First-principles data

crystal  case  functional  remark  initial-state O 1s core-level shift (CLS) from the mean O binding energy in the defect-free film [eV]  O 1s BE shift (initial state only, same atom, defective minus pristine) [eV]
low-density amorphous structure of InGaZnO4 at 5.53 grams per cubic centimetre  O atom (bonded to 2 In, 1 Ga and 1 Zn; 3.21 Å from the defect) at an O vacancy (charge 0; the missing O was bonded to 1 In, 1 Ga and 2 Zn; nearest metals In at 1.9 Å, Zn at 2.0 Å, Zn at 2.2 Å, Ga at 2.3 Å and Zn at 3.6 Å)  r2SCAN meta-GGA  not checked against measurements; a learned potential made the glass; with the core hole its sign may differ  0.11  -0.07